Calculated properties

When monoclinic platinum chromium oxide PtCr$_{2}$O$_{8}$ (space group #12) (at 300 kelvin) is calculated with r2SCAN+rVV10, the median mean free path of heat carriers is 17 nm, the median speed of heat-carrying phonons is 2.6 km s⁻¹ and the median τ of heat-carrying phonons is 5.9 ps.

We ran r2SCAN+rVV10 on Ba2Bi2O2S3 (space group C2/m) (at 300 K) and found that its median mean free path of heat carriers is 11 nm, its median speed of heat-carrying phonons is 1.7 km s⁻¹ and its median τ of heat-carrying phonons is 6.6 ps.